{"compound": "Ti2Se3", "space_group": "P21/m", "method": "r²SCAN", "formation energy [eV per atom]": -1.36}
{"compound": "Fe4Rh4Ni5", "space_group": "P-1", "method": "MS-PBEl", "DOS near EF (about ±0.4 eV) [states/eV per atom]": 0.814, "spin polarisation near the Fermi level [%]": -19.60, "maximum spin magnetic moment on a single atom [μB]": 3.043}
{"compound": "Sr₂SnRuO₆", "space_group": "C2/m", "method": "HSE", "maximum spin magnetic moment on a single atom [μB]": 1.582}
{"compound": "ZnCu₃S₄", "space_group": "P4̄3m", "method": "M11-L", "DOS near EF (about ±0.4 eV) [states/eV per atom]": 0.681}
{"compound": "RuRh2Al3", "space_group": "P4/mmm", "system": "neutral Al vacancy (14-fold site), 24-atom cell", "method": "HSEsol", "DOS near EF (about ±0.4 eV) [states/eV per atom]": 0.339}
{"compound": "LiScIrSb (110) surface", "space_group": "F4̄3m", "system": "4.5 Å thin film", "method": "r²SCAN", "surface energy σ [J/m²]": 1.16}
{"compound": "La5Sn3O", "space_group": "Fmmm", "system": "S substituting for O, 1 in 4", "method": "r²SCAN", "DOS near EF (about ±0.4 eV) [states/eV per atom]": 0.786}
{"compound": "wurtzite ZnSe", "system": "ruthenium replacing zinc (RuZn), substituted fraction x = 1/18", "method": "HSE", "remark": "doubtful", "calculated maximum gap around the Fermi energy [eV]": 0.955, "calculated ε(lowest unoccupied) − ε(highest occupied) [eV]": 0.955, "lab value": "undoped ZnSe (wurtzite, P63mc): band gap = 2.8 eV (0 K, direct)"}